First-principles data

trigonal NiTa<sub>4</sub>S<sub>8</sub> (space group P-3m1) by r2SCAN+rVV10 => volume 18 Å³ per atom
trigonal MgZrTeO<sub>6</sub> (space group P-31c) by r²SCAN => pressure coefficient of the band gap dE_g/dP 34.6 meV/GPa, computed slope of E<sub>g</sub> versus the natural logarithm of volume -3.87 eV, bulk modulus under hydrostatic loading 112 GPa
orthorhombic ordered Hf<sub>0.5</sub>Zr<sub>0.5</sub>Cu<sub>3</sub> (space group Pmm2) by r²SCAN => ρλ figure of merit along the worst transport axis 17.1 ×10⁻¹⁶ Ω m²
monoclinic Sr<sub>2</sub>ScNbO<sub>6</sub> (space group C2/m) by r2SCAN shifted to the HSE06 gap => refractive index at 589 nm for light polarized along b 2.10, refractive index at 589 nm normal to the bc plane 2.11, refractive index n<sub>c</sub> at 589 nm 2.12
rhombohedral Sc<sub>4</sub>NiRh<sub>2</sub>Ag (space group R-3m) by r²SCAN => bulk modulus 123 GPa
rhombohedral CeAg3Cl8 (space group R-3m, No. 166) by r2SCAN+rVV10 => average Bader volume per Ag atom 18.2 Å^3, average Bader volume per Ce atom 17.5 Å^3, average Bader volume per Cl atom 28.6 Å^3
rhombohedral CaY<sub>3</sub>In<sub>4</sub> (space group R-3m) by r²SCAN => 4d orbital population per Y atom (occupied states) 2.1, occupied Y 4d band center relative to the Fermi level -2.09 eV, 5s orbital population per In atom (occupied states) 1.3, occupied In 5s band center relative to the Fermi level -5.85 eV, 5p orbital population per In atom (occupied states) 2.3, occupied In 5p band center relative to the Fermi level -2.17 eV
monoclinic Fe<sub>3</sub>NiSb<sub>4</sub> (space group P2/m) by r²SCAN => normalized volume derivative of the magnetic moment, (V/M)(dM/dV) 1.31, bulk modulus under hydrostatic loading 82.0 GPa